Simulation summary

CsSrBiBr6 [P312] (+0.8% biaxial strain in the (11-20) plane) was studied in HSE06, where its theoretical smallest direct gap equals 4.517 eV.
Pb2Sn2Se2STe [Cm] was studied in DD-r2SCANH, where its theoretical smallest direct gap equals 0.562 eV.
Zn2SSe [P3m1] (+1% biaxial strain in the (0001) plane) was studied in r2SCAN, where its theoretical smallest direct gap equals 2.076 eV.
Within DD-RSH-CAM, Y2CN2O2 [P-3m1] (+3% biaxial strain in the (0001) plane, other dimensions held) is found to have a theoretical smallest direct gap of 6.024 eV.
Within HSEsol, BNbO4 [F-43m] is found to have a theoretical smallest direct gap of 6.295 eV.
Within GW (G₀W₀@PBEsol), K2HgTe2 [I4/mmm] is found to have a theoretical smallest direct gap of 3.016 eV and a median optical transition energy of 6.043 eV.
Ga2Al2PSb3 [Cm] was studied in DD-r2SCANH, where its theoretical smallest direct gap equals 1.170 eV.
rock-salt ZnO [Fm-3m] (+1% uniaxial strain along [001], other dimensions held) was studied in HSE06, where its theoretical smallest direct gap equals 3.787 eV, its E(ε) − E(0) equals 0.748 meV atom⁻¹ and its tension-positive uniaxial stress equals 2.410 GPa. Experiment gives unstrained ZnO (adamantine, P63mc) a band gap of 3.3 eV (300 K).
Within vdW-DF2, Ba4Hf3O10 [I4/mmm] (+0.75% shear strain between [100] and [001]) is found to have a theoretical smallest direct gap of 3.843 eV.
BaCaMgTe3 [Cmcm] (-3% biaxial strain in the (100) plane) was studied in HSEsol, where its theoretical smallest direct gap equals 2.106 eV.
Na2CaPbBr6 [R3] was studied in LDA, where its theoretical smallest direct gap equals 3.736 eV.
Ga2Te3 [I41md] (+1.5% biaxial strain in the (001) plane) was studied in PBEsol, where its theoretical smallest direct gap equals 1.115 eV.